AlTaO<sub>4</sub> [Cm, No. 8] (Cm order with 50% unlike pairs) was studied in HSE03 (remark: doubtful: it includes the strain energy of another functional's geometry), where its ΔE vs. Cmc21 order equals -41.15 meV atom⁻¹.